Computed values

Q: What does DFT (PBEsol) give for Rh2Ag3 (space group R-3m) (at 4 GPa)?
A: The cell volume per atom is 14.9 Å³ per atom.

Task: estimate the TPSSh result for C<sub>16</sub>H<sub>10</sub>O<sub>4</sub>S<sub>10</sub> (space group #2) (at 1 GPa).
Answer: calculated direct gap E<sub>g</sub>,dir 1.340 eV